Calculated properties

Within DFT-r2SCAN, an In atom (bonded to 4 O; to 5 O without the defect; 3.24 Å from the defect) at an O vacancy holding two H (charge 0; as two H on metals; the missing O was bonded to 2 In and 2 Zn; nearest metals Zn at 1.8 Å, Zn at 2.0 Å, In at 2.2 Å, Ga at 3.4 Å and Ga at 3.5 Å) in amorphous InGaZnO4 (cooled at 270 K/ps) (remark: such values missed their lab check, which had only other elements; a learned potential made the glass; includes a lasting rearrangement of the glass; the sign means little, as η is near 1) is found to have a ¹¹⁵In quadrupole coupling C_Q (eQV_zz/h) of -304 MHz and a η (EFG) of 0.91.